* FeSeO4 in Cmcm: PBEsol (remark: not the ground state) lowest Γ-point phonon frequency excluding acoustic modes (imaginary reported as negative) -40.73 cm-1
* ordered Ge0.5Si0.5O2 in Cmmm, at a pressure of 1.5 GPa: PET-OMat-S (machine-learned potential) average volume per atom 8.8 Å³/atom
* CaPd2Ge2 in I4/mmm: PBEsol DOS within ~0.2 eV of E_F 0.514 states/eV per atom, Drude ħω_p (rms average over x, y and z) 5.375 eV, intraband plasma energy for polarisation parallel to the basal plane 5.213 eV, Drude ħω_p (c-axis component) 5.685 eV, direction-averaged resistivity scaling figure of merit (ρ_0λ) 10.99 10⁻¹⁶ Ω m², in-plane ρ_0 × λ (⊥ c) 10.70 10⁻¹⁶ Ω m²
* NbWS2Se2 in P3m1: rev-vdW-DF2 DOS within ~0.2 eV of E_F 0.476 states/eV per atom